Calculated properties

Compound, Case, Functional, Length of the new bismuth–indium bond in the reaction product [Å], Length of the new carbon–phosphorus bond in the reaction product [Å]
clean mixed-dimer InP(001)-2×4, "reaction Bi(CH3)3(g) → Bi(CH3)2* + CH3* (dissociative adsorption; Bi(CH3)2 goes to the In atom and CH3 to the P atom) at the two atoms of one dimer (bare In and bare P), cell area 2.77 nm²", r2SCAN+rVV10, 2.90, 1.86